Computed values

Within r2SCAN+D3(BJ), a (100) slab of Rh2Cu5 [C2/c] (11.4 Å thick layer) is found to have a work function of 4.50 eV.
A (101) slab of NiCu4 [I4/mmm] (5.0 Å thick layer) was studied in r2SCAN+rVV10, where its work function equals 4.70 eV.